Calculated properties

According to HSE06, neutral V_S (site 2 of 4) in monoclinic KCr₅S₈ in C2/m, #12 (28-atom cell, from the pure elements) (remark: not the ground state; doubtful: it includes the strain energy of another functional's geometry) has a formation enthalpy of 3.69 eV.

At the LDA level, neutral Te_Zn (site 7 of 7) in rhombohedral Zn₇S₂Te₅ in R3m, #160 (42-atom cell, from the pure elements) (remark: doubtful: it includes the strain energy of another functional's geometry) shows a formation enthalpy of 1.62 eV.

According to HSE06, neutral Bᵢ in T2-Ta₅B₂Si (32-atom cell, from the pure elements) (remark: doubtful: it includes the strain energy of another functional's geometry) has a formation enthalpy of 2.15 eV.

At the PBEsol level, neutral V_Te (next to 1 Cd and 3 Mg) in monoclinic ordered Mg₀.₄Cd₀.₆Se₀.₆Te₀.₄ in Cm, #8 (30-atom cell, from the pure elements) shows a formation enthalpy of 2.73 eV.

According to MACE-MPA-0 (machine-learned potential), neutral V_Li (site 1 of 2) in rhombohedral Li₂AgInCl₆ in R3, #146 (30-atom cell, from the pure elements) has a formation enthalpy of 3.38 eV.

At the r2SCAN level, neutral V_Sn in tetragonal Zr₂Ni₂Sn in P4₂/mnm, #136 (40-atom cell, from the pure elements) shows a formation enthalpy of 3.43 eV.

At the LDA level, a neutral Fe-on-Zn antisite in MnFe2ZnN in P4/mmm (30-atom cell, from the pure elements) (remark: doubtful: it includes the strain energy of another functional's geometry) shows a formation enthalpy of 0.92 eV.

At the optB88-vdW level, neutral V_Ti (site 2 of 5) in orthorhombic ordered Hf₀.₅Ti₃.₅CN in Pmm2, #25 (36-atom cell, from the pure elements) (remark: doubtful: it includes the strain energy of another functional's geometry) shows a formation enthalpy of 3.87 eV.

According to r2SCAN+rVV10, neutral Cdᵢ in cubic CdPd₃O₄ in Pm-3n, #223 (32-atom cell, from the pure elements) has a formation enthalpy of 4.72 eV.

At the PBEsol level, a neutral Pd vacancy (site 4 of 5) in MgPd14In in P4/mmm (32-atom cell, from the pure elements) shows a formation enthalpy of 1.17 eV.

According to PET-MAD-S 1.6 (machine-learned potential), neutral B_V in orthorhombic TaVB₃ in Cmcm, #63 (50-atom cell, from the pure elements) has a formation enthalpy of 5.05 eV.

According to PET-MAD-S 1.6+D3(BJ) (machine-learned potential), neutral V_Se (5-fold site) in monoclinic Hf₂Se₃ in P2₁/m, #11 (30-atom cell, Se-rich) has a formation enthalpy of 4.99 eV.

According to GAM, neutral V_Ru in tetragonal Sr₃Ru₄Sn₄ in I-42m, #121 (33-atom cell, from the pure elements) (remark: doubtful: it includes the strain energy of another functional's geometry) has a formation enthalpy of 0.76 eV.

According to PBEsol, neutral Vac_Te in triclinic ZnTe₂V₂O₁₀ in P-1, #2 (30-atom cell, from the pure elements) has a formation enthalpy of 5.75 eV.

At the HSE06 level, neutral V_S in rhombohedral Y₈GeSe₃S₃ in R-3m, #166 (30-atom cell, from the pure elements) (remark: doubtful: it includes the strain energy of another functional's geometry) shows a formation enthalpy of 4.75 eV.

At the r2SCAN+SOC level, neutral Sb_As (site 2 of 2) in monoclinic Ga₆PAs₂Sb₃ in Cm, #8 (36-atom cell, from the pure elements) (remark: doubtful: it includes the strain energy of another functional's geometry) shows a formation enthalpy of 0.59 eV.

At the vdW-DF-cx level, a neutral La vacancy in SrCa2LaRu in P4/mmm (30-atom cell, from the pure elements) (remark: doubtful: it includes the strain energy of another functional's geometry) shows a formation enthalpy of 2.85 eV.

According to r2SCAN+SOC, neutral V_C (site 2 of 6) in trigonal ordered W₀.₅Mo₀.₅Si₂C₃ in P3m1, #156 (48-atom cell, from the pure elements) (remark: doubtful: it includes the strain energy of another functional's geometry) has a formation enthalpy of 2.32 eV.

At the mBEEF level, a neutral Zr vacancy in Zr2AgIn in P4/mmm (32-atom cell, from the pure elements) (remark: doubtful: it includes the strain energy of another functional's geometry) shows a formation enthalpy of 1.88 eV.

At the r2SCAN level, neutral Ti_Mg (site 2 of 2) in cubic Mg₇TiH₁₆ in Fm-3m, #225 (24-atom cell, from the pure elements) shows a formation enthalpy of -1.26 eV.

At the PBEsol level, neutral V_Rh in rhombohedral Ta₂RhC in R-3m, #166 (28-atom cell, from the pure elements) shows a formation enthalpy of 3.05 eV.

According to r2SCAN, a neutral Na vacancy (next to 2 Cl and 4 H) in Na5HCl4 in I4/mmm (30-atom cell, from the pure elements) has a formation enthalpy of 3.20 eV.

At the r2SCAN level, neutral V_Co in cubic SrLaCoH₆ in F-43m, #216 (36-atom cell, from the pure elements) (remark: doubtful) shows a formation enthalpy of 1.48 eV.

According to HSE06, neutral V_N in trigonal RbAg₃CdC₆N₆ in P312, #149 (34-atom cell, from the pure elements) (remark: doubtful: it includes the strain energy of another functional's geometry) has a formation enthalpy of 5.80 eV.

According to HSE06, neutral V_Ir (site 4 of 5) in monoclinic RuIr in Cm, #8 (30-atom cell, Ir-rich) (remark: doubtful: it includes the strain energy of another functional's geometry) has a formation enthalpy of 2.78 eV.

According to HSE06, neutral Mg_Zn (site 1 of 2) in orthorhombic MgZn₂Te₃ in Cmc2₁, #36 (24-atom cell, from the pure elements) has a formation enthalpy of -0.81 eV.

According to PBEsol, neutral Hᵢ in glaserite K₁.₅Na₀.₅SO₄ (28-atom cell, from the pure elements) has a formation enthalpy of 2.34 eV.

At the r2SCAN+SOC level, a neutral Ta vacancy (next to 8 Mo) in TaMo in P4mm (24-atom cell, Ta-rich) (remark: doubtful: it includes the strain energy of another functional's geometry) shows a formation enthalpy of 4.94 eV.

At the BEEF-vdW level, neutral V_Sn in triclinic Sr₂SbSnAs in P-1, #2 (30-atom cell, from the pure elements) (remark: doubtful: it includes the strain energy of another functional's geometry) shows a formation enthalpy of 1.07 eV.

At the MACE-MPA-0 (machine-learned potential) level, a neutral Al vacancy (next to 6 Al, 1 Ir and 6 Pd) in IrPd3Al4 in R3 (32-atom cell, from the pure elements) shows a formation enthalpy of 2.61 eV.

According to PBEsol, a neutral Pd vacancy (6-fold site) in Pd5CuSe8 in I-4m2 (28-atom cell, from the pure elements) has a formation enthalpy of 1.83 eV.

At the PBEsol level, neutral V_Sc (site 4 of 5) in monoclinic YSc₅InN₇ in Cm, #8 (28-atom cell, from the pure elements) (remark: doubtful) shows a formation enthalpy of 9.54 eV.